First-principles data

According to DFT (r2SCAN), Li4Be3(AsO4)3Cl in P-43n has a highest phonon frequency of 948 cm-1, a highest longitudinal phonon frequency at gamma of 948 cm-1, a mean phonon frequency of 467 cm-1, a Debye temperature of the mean phonon frequency of 896 K, a widest phonon gap of 121 cm-1 and a zero point energy of 86.9 meV/atom.